Simulation summary

Ba2AgCu in P2_1/m, monoclinic, (010) surface, 4.6 Å thick film by r2SCAN => average nearest-neighbor distance 2.875 Å, slab thickness between the outermost nuclei 2.648 Å, shortest nearest-neighbor distance 2.570 Å
TaFePt2 in I4/mmm, tetragonal, (100) surface, 7.7 Å thick film by PBEsol => average nearest-neighbor distance 2.632 Å, slab thickness between the outermost nuclei 5.723 Å, shortest nearest-neighbor distance 2.555 Å
ScGaN2 in C2/m, (010) surface, 6.2 Å film by r2SCAN (remark: doubtful: the cells may differ in a second way, such as a distortion that only some of them made, so their differences needn't come from the stated change) => average nearest-neighbor distance 1.963 Å, slab thickness between the outermost nuclei 5.369 Å, shortest nearest-neighbor distance 1.894 Å
La2AuAl6Ge4 in R-3m, rhombohedral, (10-11) surface, 7.3 Å thick film by r2SCAN => average nearest-neighbor distance 2.579 Å, slab thickness between the outermost nuclei 6.476 Å, shortest nearest-neighbor distance 2.434 Å
MgCe in Pm-3m, cubic, (110) surface, 8.0 Å thick film by PBEsol => average nearest-neighbor distance 3.233 Å, slab thickness between the outermost nuclei 5.384 Å, shortest nearest-neighbor distance 3.200 Å
YSc2CuAl3Ge2 in Amm2, (010) surface, 5.9 Å film by r2SCAN => average nearest-neighbor distance 2.650 Å, slab thickness between the outermost nuclei 4.590 Å, shortest nearest-neighbor distance 2.559 Å
MgSc3Au2 in P4/mmm, tetragonal, (101) surface, 13.0 Å thick film by r2SCAN => average nearest-neighbor distance 2.829 Å, slab thickness between the outermost nuclei 11.48 Å, shortest nearest-neighbor distance 2.721 Å
YCuZn in P-62m, hexagonal, (10-10) surface, 18.3 Å thick film by r2SCAN => average nearest-neighbor distance 2.684 Å, slab thickness between the outermost nuclei 17.08 Å, shortest nearest-neighbor distance 2.557 Å
SrCo2GeN in Cmcm, orthorhombic, (100) surface, 5.8 Å thick film by r2SCAN => average nearest-neighbor distance 2.034 Å, slab thickness between the outermost nuclei 4.021 Å, shortest nearest-neighbor distance 1.673 Å
VMo4 in R-3m, rhombohedral, (0001) surface, 4.5 Å thick film by r2SCAN => average nearest-neighbor distance 2.426 Å, slab thickness between the outermost nuclei 3.131 Å, shortest nearest-neighbor distance 2.366 Å
ZrMo2SiC4 in P3m1, trigonal, (11-20) surface, 5.1 Å thick film by r2SCAN => average nearest-neighbor distance 1.930 Å, slab thickness between the outermost nuclei 3.957 Å, shortest nearest-neighbor distance 1.806 Å
LiHoSe2 in R-3m, rhombohedral, (11-20) surface, 4.0 Å thick film by PBEsol => average nearest-neighbor distance 2.547 Å, slab thickness between the outermost nuclei 2.279 Å, shortest nearest-neighbor distance 2.506 Å